DFT results

Compound  Space group  Case  Functional  Result
In2HgS2  P-3m1  -  a learned potential, on a structure that the potential relaxed and DFT didn't  volume of the MLFF-optimized structure without DFT optimization 27.12 Å^3/atom; MLIP formation energy (MLIP-relaxed structure, no DFT relaxation) -0.456 eV per atom; ΔE_MLIP vs. competing phases (MLIP-relaxed, not DFT-relaxed) 96 meV/atom
GaGe6As  I-42m  -  r²SCAN  magnetization M 0.00 μ_B/atom
Li2MgB3  P63/mmc  (20-21) surface  r2SCAN+rVV10  γ_surf 1.14 J m⁻²
MgSi2C2  R-3m  -  HSE  volume 11.2 Å^3/atom
W3O5NH  P31m  -  r2SCAN+U  volume 11.7 Å^3/atom
ZnIn2Ga2O7  P63mc  temperature: 300  r²SCAN  lattice thermal conductivity κL in the c direction at 300 K from the phonon BTE with the r2SCAN functional 12.73 W m-1 K-1
Zr3BSe2  P6_3/mmc  -  r²SCAN  phonon-limited resistivity at 300 K along the most conductive direction (r2SCAN) 18.36 μΩ cm; r2SCAN electrical resistivity anisotropy ratio (max/min) 5.46; phonon contribution to the resistivity at 77 K (Ziman formula, r2SCAN meta-GGA) 2.75 μΩ cm; temperature coefficient of resistivity (TCR) due to electron-phonon scattering at 300 K, calculated with r2SCAN 0.413 % per K; r2SCAN Drude scattering time τ at 300 K 16.7 fs; ħω_p (r²SCAN) 3.40 eV
ZnMgS2  I-42d  -  HSE  theoretical electronic band gap 3.94 eV